DFT results

SrZnOTe (space group P63mc), biaxially strained by -1.5% in the (10-10) plane
functional: DFT (LDA)
computed E_gap: 1.74 eV